Calculated properties

When a Ho dopant on an Ag site in AgNO3 (silver nitrate) [R3c, #161] (at the chemical potentials of the host's decomposition phases) is calculated with r²SCAN with HSE06 band edges (remark: further charges may be stable), the defect formation energy E^f for a mid-gap Fermi level is 2.85 eV.

When a (1 0 1)-oriented surface of MnNbF₆ [P1̄] (top layer F, then 2 F, from the bulk band edges) is calculated with HSE06, the E_vac − E_VBM is 6.26 eV.